* TaRh2 (space group Cmcm), (001) surface, 5.8 Å film: r2SCAN+SOC E_vac − E_F 4.71 eV
* CuSbSnS4 (space group Imma), Pb(Sn), 1 in 4: hybrid DFT (HSE06) substitution energy E_sub 0.93 eV
* Zr2TiS6, neutral V(S) (next to 1 Ti and 2 Zr) in a sheet, 27-atom cell: DFT (PBEsol) (remark: doubtful) E_vac − E_F 5.30 eV
* LaCu3Ge2 (space group P63/mmc): vdW-DF3-opt1 electronic density of states near the Fermi level (within about 0.4 eV) 0.391 states/eV per atom
* ordered Hg0.25Zn0.75S0.75Te0.25 (space group Cm), neutral V(Hg), 32-atom cell: RS-DDH (remark: doubtful) theoretical width of the largest electronic gap close to E_F 0.222 eV, net magnetic moment of the simulation cell (spin only) 0.000 Bohr magnetons, maximum spin magnetic moment on a single atom 0.076 Bohr magnetons
* Y3Ni2Si2 (space group Immm), (010) surface, 6.1 Å film: hybrid DFT (HSE06) (remark: doubtful: it includes the strain energy of another functional's geometry) surface energy γ 1.60 J m-2
* MgAl2Se4 (space group I-42m), Sb substituting for Se, 1 in 20: DFT-LDA (remark: doubtful: it includes the strain energy of another functional's geometry) substitution energy E_sub 2.50 eV
* BaPbHfZrO6 (space group Cm): DFT-LDA enthalpy of formation -3.40 eV/atom
* RbMg4Sb3 (space group R-3m), neutral Rb(i), 32-atom cell: DSH (remark: doubtful) net magnetic moment of the simulation cell (spin only) 1 Bohr magnetons
* TiC2O6 (space group P21/c), Zr substituting for Ti, 1 in 4: GW (G0W0 from r2SCAN) theoretical width of the largest electronic gap close to E_F 4.244 eV, theoretical energy of the lowest unoccupied state relative to the highest occupied state 4.244 eV
* Sc2IrCu (space group Fm-3m): DFT (PBEsol) electronic density of states near the Fermi level (within about 0.4 eV) 0.594 states/eV per atom
* Hf2Ni2AlSb (space group I-42d): r2SCAN+rVV10 theoretical lowest direct bandgap 0.665 eV
* ordered TlTa0.5Nb0.5OBr4 (space group P1): hybrid DFT (HSE06) (remark: doubtful: it includes the strain energy of another functional's geometry) mixing enthalpy with respect to C2 TlNbOBr4 and C2 TlTaOBr4 2.081 meV/atom
* Ba3Cr2S6 (space group R-3c), Cs(Ba), 1 in 12: DFT (r2SCAN) (remark: not the ground state) net magnetic moment of the simulation cell (spin only) 23 Bohr magnetons, maximum spin magnetic moment on a single atom 2.961 Bohr magnetons
* zirconium tungstate (space group C2/m): DFT (PBEsol) CBM effective mass 0.79 m_e
* K2CuNbSe4 (space group Fddd), (100) surface, 5.7 Å film: HISS VBM depth below vacuum 4.55 eV